DFT-LDA run on ordered Cd₀.₈Zn₀.₂S₀.₂Te₀.₈ (R3m) finished: average volume per atom = 30.4 A^3/atom
PBEsol+DMFT run on CoPdNi₃ intermetallic (Imm2) finished: largest lasting magnetic moment of any d shell in the paramagnetic regime = 1.531 Bohr magnetons, largest equal-time local magnetic moment of any d shell = 1.851 Bohr magnetons, mass enhancement m*/m = 3.213
TPSS run on La5As4P (R-3m) finished: D(E) averaged from about 0.2 eV below to about 0.2 eV above EF = 0.099 states/eV per atom
hybrid DFT (HSE06) run on SrCaSSe (R3m) finished: calculated minimum direct band gap = 3.887 eV